According to r²SCAN, Mg11Ni2Mn7Ge10O40 (R-3m) has a volume of 10.4 Å³/atom. According to r2SCAN+U, Zn$_{7}$Mo$_{6}$O$_{24}$ (P$\bar{1}$, #2) has a formation energy of -1.82 eV/atom. At the r2SCAN+rVV10 level, Mg$_{3}$AgSb$_{3}$ (P3m1, #156) shows a density of 5.11 g/cm³, an energy above competing phases of 111 meV/atom, a cohesive energy of 2.67 eV/atom and a states at Fermi level of 0.31 per eV per atom. At the r²SCAN level, Ba2IrO3N (Immm) shows a bulk modulus of 131 GPa. At the DD-r2SCANH level, Si$_{3}$PH$_{6}$ (I2$_{1}$3, #199) shows an excess of the least direct gap over the band gap by DD-r2SCANH of 0.01 eV. According to r²SCAN, Ba$_{4}$Ni$_{2}$O$_{7}$ (C2/m, #12) has a bulk modulus of 96 GPa. According to GGA-PBEsol, Ti4CrAl15 (I4/m) has a formation energy of -0.34 eV/atom. According to r2SCAN+rVV10, ScMn$_{3}$P$_{3}$ (P2$_{1}$/m, #11) has a magnetic moment of 0.00 μB/atom. According to r²SCAN, La3Mg3PtSi2 (P-62m) has a magnetic moment of 0.00 μB/atom. According to r2SCAN+rVV10, Ag5Au3Te4 (I41) has a volume of 23.6 Å³/atom. At the r²SCAN level, Mn$_{3}$ReN$_{4}$ (P$\bar{4}$3m, #215) shows a magnetisation with spins free to turn of 0.00 T. According to HSE06, MgIn$_{2}$Se$_{4}$ (I$\bar{4}$, #82) has a volume of 29.0 Å³/atom. At the r²SCAN level, CaBi$_{2}$SiO$_{6}$ (P1, #1) shows a formation energy of -2.27 eV/atom. At the r²SCAN level, TmFe2Te4(10-11) (No. 164) shows a surface energy of 0.26 J/m2. According to r2SCAN+U, Ba$_{2}$Mn(OH)$_{6}$ (P2$_{1}$/c, #14) has a largest atomic moment of 4.22 μB, a magnetisation of 0.00 T and a lead of parallel spins over the best other order of -2 meV per magnetic atom. According to r²SCAN, Ta$_{5}$N$_{3}$ (P2$_{1}$, #4) has a density of 15.32 g/cm³, an energy above competing phases of 49 meV/atom, a cohesive energy of 7.83 eV/atom and a states at Fermi level of 0.34 per eV per atom.